DFT results

We ran r²SCAN on CuZn4(TeO3)4Cl2 in No. 2 and found that its energy of formation is -1.28 eV per atom.
When Ca4Mn3AlO10 in Pm is calculated with r2SCAN+U, the energy of formation is -2.77 eV per atom.
We ran r²SCAN on Sc4AgIn3 in No. 123 and found that its energy of formation is -0.47 eV per atom.
When SrCa3Pd4 in P4/mmm is calculated with r²SCAN, the energy of formation is -0.62 eV per atom.
When VSBr in No. 11 is calculated with r2SCAN+rVV10, the energy of formation is -1.21 eV per atom.
We ran r²SCAN on Ni2PdSe4 in Fd-3m and found that its energy of formation is -0.35 eV per atom.
When Ca2TaWO6 in No. 14 is calculated with r2SCAN+U, the energy of formation is -3.01 eV per atom.
When Be2MnI8 in No. 12 is calculated with r2SCAN+U+rVV10, the energy of formation is -0.47 eV per atom.
When Na2HgIn2Br6 in No. 12 is calculated with r2SCAN+rVV10, the energy of formation is -1.08 eV per atom.
We ran r2SCAN+rVV10 on C9H6BrClS in No. 14 and found that its energy of formation is -0.02 eV per atom.
When GdAg2 in No. 139 is calculated with r²SCAN, the energy of formation is -0.25 eV per atom.
We ran r2SCAN+U+rVV10 on InTiVBr6 in No. 5 and found that its energy of formation is -1.16 eV per atom.
We ran r2SCAN+rVV10 on Y5AgTe4 in I4/m and found that its energy of formation is -1.30 eV per atom.
When Cs2Pd2RhS4 in No. 69 is calculated with r2SCAN+rVV10, the energy of formation is -0.85 eV per atom.
We ran r2SCAN+rVV10 on C14H21NO in No. 4 and found that its energy of formation is -0.13 eV per atom.
We ran r²SCAN on ZrPt5Cu2 in I4/mmm and found that its energy of formation is -0.63 eV per atom.
We ran r²SCAN on V2Pd3 in No. 139 and found that its energy of formation is -0.26 eV per atom.
When HfZr3P4 in No. 221 is calculated with r²SCAN, the energy of formation is -1.47 eV per atom.
We ran r2SCAN+rVV10 on CsNaCeSe3 in P21/m and found that its energy of formation is -1.61 eV per atom.
When Mg6Pt5Cu in P2/m is calculated with r²SCAN, the energy of formation is -0.78 eV per atom.
When TlMnPdCl6 in No. 1 is calculated with r2SCAN+U+rVV10, the energy of formation is -0.98 eV per atom.
We ran r²SCAN on In2Ga2Sn in No. 12 and found that its energy of formation is 0.07 eV per atom.
When NaLiCu2I4 in No. 121 is calculated with r2SCAN+rVV10, the energy of formation is -0.73 eV per atom.
We ran r²SCAN on TlCuIF2 in No. 11 and found that its energy of formation is -1.35 eV per atom.